Simulation summary

Within DFT-r2SCAN, YPt2In2 in P-3m1, no. 164 is found to have an yttrium electric field gradient (V_zz) of 14.9 ×10²¹ V/m², an Y quadrupolar asymmetry parameter η_Q of 0.00, an indium electric field gradient (V_zz) of -17.3 ×10²¹ V/m², an In quadrupolar asymmetry parameter η_Q of 0.00, a magnitude of the In quadrupole coupling constant of 323 MHz and a highest-frequency In NQR line of 53.8 MHz.
Within DFT-r2SCAN, lead pyroarsenate in C2/m, no. 12 is found to have a lead electric field gradient (V_zz) of 9.18 ×10²¹ V/m², a Pb quadrupolar asymmetry parameter η_Q of 0.71, an arsenic electric field gradient (V_zz) of 14.9 ×10²¹ V/m², an As quadrupolar asymmetry parameter η_Q of 0.24, a magnitude of the As quadrupole coupling constant of 112 MHz and a highest-frequency As NQR line of 56.5 MHz.
K2Al2Sb2O7 in P-3m1, no. 164 was studied in DFT-r2SCAN, where its potassium electric field gradient (V_zz) equals 0.94 ×10²¹ V/m², its K quadrupolar asymmetry parameter η_Q equals 0.00, its magnitude of the K quadrupole coupling constant equals 1.37 MHz, its highest-frequency K NQR line equals 0.685 MHz, its aluminum electric field gradient (V_zz) equals -0.57 ×10²¹ V/m² and its Al quadrupolar asymmetry parameter η_Q equals 0.00.
Cs4RbF6 in R-3c, no. 167 was studied in DFT-r2SCAN, where its rubidium electric field gradient (V_zz) equals -0.39 ×10²¹ V/m², its Rb quadrupolar asymmetry parameter η_Q equals 0.00, its magnitude of the Rb quadrupole coupling constant equals 1.25 MHz, its highest-frequency Rb NQR line equals 0.624 MHz, its fluorine electric field gradient (V_zz) equals 7.55 ×10²¹ V/m² and its F quadrupolar asymmetry parameter η_Q equals 0.13.
Sr4As3 in I-43d, no. 220 was studied in r2SCAN+rVV10, where its strontium electric field gradient (V_zz) equals -2.51 ×10²¹ V/m², its Sr quadrupolar asymmetry parameter η_Q equals 0.00, its magnitude of the Sr quadrupole coupling constant equals 18.5 MHz, its highest-frequency Sr NQR line equals 3.08 MHz, its arsenic electric field gradient (V_zz) equals 3.77 ×10²¹ V/m² and its As quadrupolar asymmetry parameter η_Q equals 0.00.
Within DFT-r2SCAN, MgPd5P in P4/mmm, no. 123 is found to have a magnesium electric field gradient (V_zz) of -0.08 ×10²¹ V/m², a Mg quadrupolar asymmetry parameter η_Q of 0.00, a magnitude of the Mg quadrupole coupling constant of 0.365 MHz, a highest-frequency Mg NQR line of 0.109 MHz, a phosphorus electric field gradient (V_zz) of 0.65 ×10²¹ V/m² and a P quadrupolar asymmetry parameter η_Q of 0.00.
Within r2SCAN+rVV10, 1T-zirconium disulfide is found to have a zirconium electric field gradient (V_zz) of -0.56 ×10²¹ V/m², a Zr quadrupolar asymmetry parameter η_Q of 0.00, a magnitude of the Zr quadrupole coupling constant of 2.39 MHz, a highest-frequency Zr NQR line of 0.716 MHz, a sulfur electric field gradient (V_zz) of -0.088 ×10²¹ V/m² and a S quadrupolar asymmetry parameter η_Q of 0.00.
NaHgRhF6 in P-31c, no. 163 was studied in DFT-r2SCAN, where its sodium electric field gradient (V_zz) equals 0.53 ×10²¹ V/m², its Na quadrupolar asymmetry parameter η_Q equals 0.00, its magnitude of the Na quadrupole coupling constant equals 1.33 MHz, its highest-frequency Na NQR line equals 0.666 MHz, its rhodium electric field gradient (V_zz) equals -1.25 ×10²¹ V/m² and its Rh quadrupolar asymmetry parameter η_Q equals 0.00.
YRhSi in P4/nmm, no. 129 was studied in DFT-r2SCAN, where its yttrium electric field gradient (V_zz) equals -2.46 ×10²¹ V/m², its Y quadrupolar asymmetry parameter η_Q equals 0.00, its rhodium electric field gradient (V_zz) equals -2.04 ×10²¹ V/m², its Rh quadrupolar asymmetry parameter η_Q equals 0.00, its silicon electric field gradient (V_zz) equals -0.96 ×10²¹ V/m² and its Si quadrupolar asymmetry parameter η_Q equals 0.00.
Within r2SCAN+rVV10, Rb2GaAlS4 in Fddd, no. 70 is found to have a rubidium electric field gradient (V_zz) of 3.33 ×10²¹ V/m², a Rb quadrupolar asymmetry parameter η_Q of 0.35, a magnitude of the Rb quadrupole coupling constant of 10.8 MHz, a highest-frequency Rb NQR line of 5.49 MHz, a gallium electric field gradient (V_zz) of -1.85 ×10²¹ V/m² and a Ga quadrupolar asymmetry parameter η_Q of 0.25.
Within r2SCAN+rVV10, RbNaZnS2 in C2/c, no. 15 is found to have a sulfur electric field gradient (V_zz) of -4.96 ×10²¹ V/m², a S quadrupolar asymmetry parameter η_Q of 0.66, a magnitude of the S quadrupole coupling constant of 8.33 MHz and a highest-frequency S NQR line of 4.45 MHz.
Pu3Br3Cl4 in I-43d, no. 220 was studied in r2SCAN+U, where its bromine electric field gradient (V_zz) equals -6.75 ×10²¹ V/m², its Br quadrupolar asymmetry parameter η_Q equals 0.07, its magnitude of the Br quadrupole coupling constant equals 50.3 MHz, its highest-frequency Br NQR line equals 25.2 MHz, its chlorine electric field gradient (V_zz) equals -4.93 ×10²¹ V/m² and its Cl quadrupolar asymmetry parameter η_Q equals 0.05.
Within DFT-r2SCAN, SrTaTeO6 in P-31c, no. 163 is found to have a strontium electric field gradient (V_zz) of -0.68 ×10²¹ V/m², a Sr quadrupolar asymmetry parameter η_Q of 0.00, a magnitude of the Sr quadrupole coupling constant of 5.01 MHz, a highest-frequency Sr NQR line of 0.835 MHz, a tantalum electric field gradient (V_zz) of 4.80 ×10²¹ V/m² and a Ta quadrupolar asymmetry parameter η_Q of 0.00.
Within DFT-r2SCAN, ScRu2Si in Cmcm is found to have a scandium electric field gradient (V_zz) of -1.05 ×10²¹ V/m², a Sc quadrupolar asymmetry parameter η_Q of 0.44, a magnitude of the Sc quadrupole coupling constant of 5.59 MHz, a highest-frequency Sc NQR line of 1.17 MHz, a ruthenium electric field gradient (V_zz) of -4.47 ×10²¹ V/m² and a Ru quadrupolar asymmetry parameter η_Q of 0.71.
ScCoIrB2 in I-4m2, no. 119 was studied in DFT-r2SCAN, where its scandium electric field gradient (V_zz) equals -5.38 ×10²¹ V/m², its Sc quadrupolar asymmetry parameter η_Q equals 0.00, its magnitude of the Sc quadrupole coupling constant equals 28.6 MHz, its highest-frequency Sc NQR line equals 6.14 MHz, its cobalt electric field gradient (V_zz) equals 2.53 ×10²¹ V/m² and its Co quadrupolar asymmetry parameter η_Q equals 0.00.
Ca2C2At in C2/c was studied in DFT-r2SCAN, where its astatine electric field gradient (V_zz) equals 25.3 ×10²¹ V/m² and its At quadrupolar asymmetry parameter η_Q equals 0.20.
Within r2SCAN+U, Rb2Co(H2P2O7)2·2H2O in P-1, no. 2 is found to have a rubidium electric field gradient (V_zz) of -3.52 ×10²¹ V/m², a Rb quadrupolar asymmetry parameter η_Q of 0.31, a magnitude of the Rb quadrupole coupling constant of 11.3 MHz, a highest-frequency Rb NQR line of 5.76 MHz, a cobalt electric field gradient (V_zz) of 9.13 ×10²¹ V/m² and a Co quadrupolar asymmetry parameter η_Q of 0.92.
Within DFT-r2SCAN, BaSrCaMoO6 in F-43m is found to have a barium electric field gradient (V_zz) of 0.00 ×10²¹ V/m², a strontium electric field gradient (V_zz) of 0.00 ×10²¹ V/m², a calcium electric field gradient (V_zz) of 0.00 ×10²¹ V/m², a molybdenum electric field gradient (V_zz) of 0.00 ×10²¹ V/m², an oxygen electric field gradient (V_zz) of -0.98 ×10²¹ V/m² and an O quadrupolar asymmetry parameter η_Q of 0.63.
Within DFT-r2SCAN, TaRhGa in P6_3/mmc, no. 194 is found to have a gallium electric field gradient (V_zz) of 4.67 ×10²¹ V/m², a Ga quadrupolar asymmetry parameter η_Q of 0.00, a magnitude of the Ga quadrupole coupling constant of 19.3 MHz and a highest-frequency Ga NQR line of 9.65 MHz.
Within r2SCAN+rVV10, Ag6SeCl12 in R-3, no. 148 is found to have a silver electric field gradient (V_zz) of 3.86 ×10²¹ V/m², an Ag quadrupolar asymmetry parameter η_Q of 0.56, a selenium electric field gradient (V_zz) of 1.64 ×10²¹ V/m² and a Se quadrupolar asymmetry parameter η_Q of 0.00.
Zr2SeS2 in C2/m, no. 12 was studied in DFT-r2SCAN, where its selenium electric field gradient (V_zz) equals 1.20 ×10²¹ V/m², its Se quadrupolar asymmetry parameter η_Q equals 0.91, its sulfur electric field gradient (V_zz) equals 0.70 ×10²¹ V/m², its S quadrupolar asymmetry parameter η_Q equals 0.90, its magnitude of the S quadrupole coupling constant equals 1.18 MHz and its highest-frequency S NQR line equals 0.664 MHz.
Within r2SCAN+U, Mn5VO8 in C2/m, no. 12 is found to have a vanadium electric field gradient (V_zz) of 0.54 ×10²¹ V/m², a V quadrupolar asymmetry parameter η_Q of 0.06, a magnitude of the V quadrupole coupling constant of 0.673 MHz and a highest-frequency V NQR line of 0.144 MHz.
Na2AcPuSe4 in P2/m, no. 10 was studied in r2SCAN+rVV10, where its actinium electric field gradient (V_zz) equals 10.4 ×10²¹ V/m² and its Ac quadrupolar asymmetry parameter η_Q equals 0.54.
Ca2FePdO6 in C2/m, no. 12 was studied in r2SCAN+U, where its calcium electric field gradient (V_zz) equals -2.74 ×10²¹ V/m², its Ca quadrupolar asymmetry parameter η_Q equals 0.48, its magnitude of the Ca quadrupole coupling constant equals 2.70 MHz, its highest-frequency Ca NQR line equals 0.566 MHz, its iron electric field gradient (V_zz) equals -1.10 ×10²¹ V/m² and its Fe quadrupolar asymmetry parameter η_Q equals 0.37.